Simulation summary

Calculations on the (100) facet of Ni₅Zn₂As [No. 139] (9.0 Å film) with r2SCAN+rVV10 yield a WF of 4.75 eV.

With r²SCAN, we obtain for a (110)-oriented slab of HfTiMoNi (about 9 Å thick, with Pt for the outermost Ni) a WF of 4.50 eV.

With r²SCAN, we obtain for the (001) surface of AuAl [P4/nmm] (10.5 Å film) a WF of 4.17 eV.

With HSE06, we obtain for a (101) film of Sc2ZrGa2 (about 12 Å thick (on the ordered crystal's own axes), with Sn for the outermost Ga) a WF of 3.47 eV.

Calculations on the (110) facet of Fe₃Co₂Pd [No. 123] (5.8 Å film) with r²SCAN yield a WF of 4.78 eV.

With PBEsol, we obtain for the (100) facet of HfNbSn [No. 139] (8.0 Å film) a WF of 4.39 eV.

Calculations on the (11-20) facet of LaYNi₄Sn₂ [No. 187] (6.5 Å film) with PBEsol yield a WF of 3.75 eV.

With OFR2, we obtain for the (100) facet of Pd₄Au₂Cu₅ [No. 12] (19.2 Å film) a WF of 4.67 eV.